DFT results

Q: What does MACE-MPA-0+D3(BJ) (machine-learned potential) give for In8 N1 P7 in P3m1?
A: The ΔE_f is -0.12 eV/atom.

Q: What does MACE-MPA-0 (machine-learned potential) give for the (001) face of Mo8 Nb2 W1 in C2/m (13.6 Å slab)?
A: The E_surf is 3.01 J m⁻².

Q: What does HSE give for Mo substituting for Y (Mo_Y) in O6 Sc1 Y3 in R3̄ (1 out of 12) (remark: doubtful: two programs disagree under PBEsol)?
A: The maximum site-projected spin moment is 2.010 Bohr magnetons.

Task: estimate the HSE result for Ni4 Sc3 Y1 in R3̄m.
Answer: electronic density of states near the Fermi level (within about 0.4 eV) 0.505 states/eV per atom